| compound | method | remark | result |
|---|---|---|---|
| one Co atom on free-standing pristine hexagonal bilayer SiO2 | rev-vdW-DF2 on r²SCAN+rVV10 geometries | the same calculation in r2SCAN+rVV10 missed its lab check | binding energy (at its deepest site, against the free atom, positive if bound) 0.12 eV; energy relative to the free atom (at the transition state for passing through) -0.09 eV |
| one Au atom on substrate-free monolayer 1H-MoTe2 with one vacant Mo site | r²SCAN+rVV10 | this method missed its lab check | binding energy (at its deepest site, against the free atom, positive if bound) 4.30 eV; energy relative to the free atom (at the transition state for passing through) -1.84 eV; energy relative to bulk Au (at its deepest site) -0.48 eV; energy relative to bulk Au (at the transition state for passing through) 1.97 eV; energy relative to an adatom on the pristine sheet (at its deepest site) -2.90 eV; energy relative to an adatom on the pristine sheet (at the transition state for passing through) -0.45 eV |